Simulation summary

Al2 B1 Ga1 Sb4 (space group #156) by revTPSS → density of states N(E) averaged over approximately EF ± 0.2 eV 0.043 states/eV per atom
Hf2 P1 Ti2 (space group #164) by PBEsol → average volume per atom 19 Å3/atom
W8NbMo (space group P-1), -1.5% biaxial strain in the (001) plane by PBEsol → softest optical mode frequency at q = 0 (negative if unstable) 138.8 cm-1
Hf3P4 (space group I-43d) by LAK (remark: doubtful: it includes the strain energy of another functional's geometry) → formation energy per atom -1.0 eV/atom